First-principles data

Formula & Case & Method & Remark & Final-state energy with products adsorbed, relative to reactants at infinite separation [eV] & Energy of the separated products relative to the separated reactants [eV] & E_des of the gaseous product [eV] \\
\hline
a-HfO2 (6.7 OH/nm²) & reaction C6H6N* + H2O → aniline + OH* at a full inhibitor layer of aniline (bound by aniline + OH* → C6H6N* + H2O; 4.2 per nm²), 1.19 nm² supercell & r2SCAN+rVV10 & this method missed its lab check on layers' densities and losses; one patch of a glass that a learned potential made & -0.67 & -0.20 & 0.48 \\